With ωB97M-V//r2SCAN+rVV10, we obtain for the reaction H2(g) + Cl* → H* + HCl(g) (exchange with a surface group; the two bonds swap partners) at a surface Si atom on Cl-terminated Si(001)-(2×1) under −3.0% biaxial strain (2.22 nm² cell) (remark: not checked against measurements) a reactant adsorption energy (negative if bound) of -0.04 eV, a reaction energy from separated reactants to separated products of 0.70 eV, a pre-desorption reaction energy, from separated reactants to adsorbed products of 0.54 eV and a desorption energy of the gaseous product of 0.16 eV.